Simulation summary

At the r2SCAN+rVV10 level, ZrAl3 (001)/Fe2B (101) shows an ideal work of separation (W_sep) of 3.44 J/m2, a shortest nearest-neighbour distance across the interface of 2.25 Å and a contact potential of 0.0816 eV.
At the r2SCAN+rVV10 with HSE06 band edges level, a cubic GaN (110)/BP (110) heterostructure shows a VBM of GaN relative to BP of -1.97 eV and a CBM of GaN relative to BP of -0.917 eV.
According to r2SCAN+rVV10, Zr3GeO8 (001)/cubic C (100) has an ideal work of separation (W_sep) of 3.05 J/m2, a shortest nearest-neighbour distance across the interface of 1.39 Å and an interface dipole of -0.901 eV.
According to r2SCAN with hybrid band edges, a-Sr2Ta2O7 on top of 4H-SiC (remark: a learned potential made the glass) has a hole injection barrier of 2.72 eV.
According to r2SCAN+rVV10, AgInSe2 (103)/WS2 (0001) has an ideal work of separation (W_sep) of 0.220 J/m2, a shortest nearest-neighbour distance across the interface of 2.72 Å and an interface dipole of 0.300 eV.
At the r2SCAN+rVV10 with HSE06 band edges level, a hexagonal MoS2 (0001)/BeAl2O4 (100) heterostructure shows a VBM of MoS2 relative to BeAl2O4 of 0.772 eV and a CBM of MoS2 relative to BeAl2O4 of -6.19 eV.
According to r2SCAN+rVV10, CaAg (010)/MgAg (110), fit 2 has an ideal work of separation (W_sep) of 1.51 J/m2, a shortest nearest-neighbour distance across the interface of 2.91 Å and a contact potential of -1.32 eV.
According to a dielectric-dependent hybrid with spin–orbit coupling, BaSnO3/PbHfO3 on BaHf0.5Ti0.5O3(001) has a VBM of BaSnO3 relative to PbHfO3 of -1.24 eV, a calculated band gap of BaSnO3 of 3.26 eV and a calculated band gap of PbHfO3 of 3.58 eV.
At the r2SCAN+rVV10 level, Mo2B (101)/GaSb (110) shows a shortest nearest-neighbour distance across the interface of 2.10 Å and an interface dipole of -0.351 eV.
Experiment gives Pd on Ge a Schottky barrier for electrons of 0.463 eV (single crystal, (111) face, 298 K, mean of many contacts, n-type Sb-doped 2.5e15 cm-3, C-V). According to r2SCAN with HSE06 band edges, Ge (110) covered by Pd has a Schottky barrier height for electrons of 0.693 eV and a Schottky barrier height for holes of -0.0406 eV.
At the r2SCAN+rVV10 level, R-3m LaCuO2(01-12) on C2/m Ga2O3(100) shows an ideal work of separation (W_sep) of 0.879 J/m2, a shortest nearest-neighbour distance across the interface of 1.98 Å and an interface dipole of -1.18 eV.
At the r2SCAN+rVV10 with HSE06 band edges level, Nb2O5 (100) contacted by tetragonal MoO2 (101) (remark: this method failed a lab check: a barrier's change between two metals on one substrate) shows a Schottky barrier height for electrons of 0.687 eV and a Schottky barrier height for holes of 3.42 eV.